Task: estimate the r2SCAN+rVV10 result for the reaction C=C + H2O → C(OH)-CH of one molecule with one C=C bond in hydrogenated amorphous carbon with 36 atomic percent hydrogen (simulated as C96H54) (at one 1.34 Å bond picked as typical, with the attacked C bonded to 1 H and 2 C, and the double bond's other C to 3 C at angles of 117° and 126° to the bond, with the molecule beside it, before it reacts) (remark: the glass is a bond-switching model).
Answer: distance from the attacked C to the double bond's other C 1.34 Å, distance of the molecule's oxygen atom from the attacked carbon atom 3.01 Å, distance between the O of the molecule and the transferred H 0.97 Å and distance from the double bond's other C to the transferred H 3.79 Å